Simulation summary

## Chevrel-phase PbMo6Se8
DFT (r2SCAN) results
volume-normalized absorption cross section of a small nanosphere in water (400–700 nm): 7.2 μm²/μm³
volume-normalized absorption cross section of a small nanosphere in water (700–1350 nm): 2.0 μm²/μm³

## rhombohedral Sc4Pd3Ga (R-3m, #166)
DFT (r2SCAN) results
volume-normalized absorption cross section of a small nanosphere in water (400–700 nm): 26 μm²/μm³
volume-normalized absorption cross section of a small nanosphere in water (700–1350 nm): 8.2 μm²/μm³

## Y2Ru2In (P4/mbm)
DFT (r2SCAN) results
volume-normalized absorption cross section of a small nanosphere in water (400–700 nm): 12 μm²/μm³
volume-normalized absorption cross section of a small nanosphere in water (700–1350 nm): 3.8 μm²/μm³

## cubic TiTaFe4 (F-43m, #216)
DFT (r2SCAN) results
volume-normalized absorption cross section of a small nanosphere in water (400–700 nm): 11 μm²/μm³
volume-normalized absorption cross section of a small nanosphere in water (700–1350 nm): 3.4 μm²/μm³

## Ba2Sr2Zn3 (R-3m)
DFT (r2SCAN) results
volume-normalized absorption cross section of a small nanosphere in water (400–700 nm): 40 μm²/μm³
volume-normalized absorption cross section of a small nanosphere in water (700–1350 nm): 8.5 μm²/μm³

## hexagonal CaRh6Si3As (P-6m2, #187)
DFT (r2SCAN) results
volume-normalized absorption cross section of a small nanosphere in water (400–700 nm): 14 μm²/μm³
volume-normalized absorption cross section of a small nanosphere in water (700–1350 nm): 4.7 μm²/μm³

## cubic Mg2ZrPd (F-43m, #216)
DFT (r2SCAN) results
volume-normalized absorption cross section of a small nanosphere in water (400–700 nm): 17 μm²/μm³
volume-normalized absorption cross section of a small nanosphere in water (700–1350 nm): 4.1 μm²/μm³

## monoclinic Rh4SnSb3 (Pm, #6)
DFT (r2SCAN) results
volume-normalized absorption cross section of a small nanosphere in water (400–700 nm): 13 μm²/μm³
volume-normalized absorption cross section of a small nanosphere in water (700–1350 nm): 3.8 μm²/μm³

## tetragonal CaCuAu3 (I4mm, #107)
DFT (r2SCAN) results
volume-normalized absorption cross section of a small nanosphere in water (400–700 nm): 27 μm²/μm³
volume-normalized absorption cross section of a small nanosphere in water (700–1350 nm): 5.6 μm²/μm³

## Ca3Si (Pnma)
DFT (r2SCAN) results
volume-normalized absorption cross section of a small nanosphere in water (400–700 nm): 26 μm²/μm³
volume-normalized absorption cross section of a small nanosphere in water (700–1350 nm): 4.9 μm²/μm³

## orthorhombic La2Pt2Si (Immm, #71)
DFT (r2SCAN) results
volume-normalized absorption cross section of a small nanosphere in water (400–700 nm): 17 μm²/μm³
volume-normalized absorption cross section of a small nanosphere in water (700–1350 nm): 4.8 μm²/μm³

## monoclinic AuZn13 (C2/m, #12)
DFT (r2SCAN) results
volume-normalized absorption cross section of a small nanosphere in water (400–700 nm): 5.7 μm²/μm³
volume-normalized absorption cross section of a small nanosphere in water (700–1350 nm): 2.1 μm²/μm³

## tetragonal Ti4MnIr3 (I4/mmm, #139)
DFT (r2SCAN) results
volume-normalized absorption cross section of a small nanosphere in water (400–700 nm): 8.7 μm²/μm³
volume-normalized absorption cross section of a small nanosphere in water (700–1350 nm): 4.6 μm²/μm³

## hexagonal Y3GeN2 (P6_3/mmc, #194)
DFT (r2SCAN) results
volume-normalized absorption cross section of a small nanosphere in water (400–700 nm): 28 μm²/μm³
volume-normalized absorption cross section of a small nanosphere in water (700–1350 nm): 5.8 μm²/μm³

## tetragonal Fe2ZnGa (P4/mmm, #123)
DFT (r2SCAN) results
volume-normalized absorption cross section of a small nanosphere in water (400–700 nm): 12 μm²/μm³
volume-normalized absorption cross section of a small nanosphere in water (700–1350 nm): 5.9 μm²/μm³

## Sr4Ag2Ga (R-3m)
DFT (r2SCAN) results
volume-normalized absorption cross section of a small nanosphere in water (400–700 nm): 44 μm²/μm³
volume-normalized absorption cross section of a small nanosphere in water (700–1350 nm): 5.4 μm²/μm³

## tetragonal Ba2MgIn7 (P-4m2, #115)
DFT (r2SCAN) results
volume-normalized absorption cross section of a small nanosphere in water (400–700 nm): 13 μm²/μm³
volume-normalized absorption cross section of a small nanosphere in water (700–1350 nm): 5.0 μm²/μm³

## tetragonal Y2Au4Zn3Al (P-4m2, #115)
DFT (r2SCAN) results
volume-normalized absorption cross section of a small nanosphere in water (400–700 nm): 29 μm²/μm³
volume-normalized absorption cross section of a small nanosphere in water (700–1350 nm): 3.4 μm²/μm³

## SrNi2Al (P63/mmc)
DFT (r2SCAN) results
volume-normalized absorption cross section of a small nanosphere in water (400–700 nm): 24 μm²/μm³
volume-normalized absorption cross section of a small nanosphere in water (700–1350 nm): 6.9 μm²/μm³

## YRu2B2 (Fddd)
DFT (r2SCAN) results
volume-normalized absorption cross section of a small nanosphere in water (400–700 nm): 14 μm²/μm³
volume-normalized absorption cross section of a small nanosphere in water (700–1350 nm): 4.6 μm²/μm³

## tetragonal CaPtAuGe2 (P4/nmm, #129)
DFT (r2SCAN) results
volume-normalized absorption cross section of a small nanosphere in water (400–700 nm): 25 μm²/μm³
volume-normalized absorption cross section of a small nanosphere in water (700–1350 nm): 6.4 μm²/μm³

## La2ScRhPd2Sn3 (Amm2)
DFT (r2SCAN) results
volume-normalized absorption cross section of a small nanosphere in water (400–700 nm): 13 μm²/μm³
volume-normalized absorption cross section of a small nanosphere in water (700–1350 nm): 4.1 μm²/μm³

## orthorhombic La2NiCu5 (Cmcm, #63)
DFT (r2SCAN) results
volume-normalized absorption cross section of a small nanosphere in water (400–700 nm): 18 μm²/μm³
volume-normalized absorption cross section of a small nanosphere in water (700–1350 nm): 4.8 μm²/μm³

## tetragonal V2Rh9Ir (P4/mmm, #123)
DFT (r2SCAN) results
volume-normalized absorption cross section of a small nanosphere in water (400–700 nm): 5.9 μm²/μm³
volume-normalized absorption cross section of a small nanosphere in water (700–1350 nm): 1.9 μm²/μm³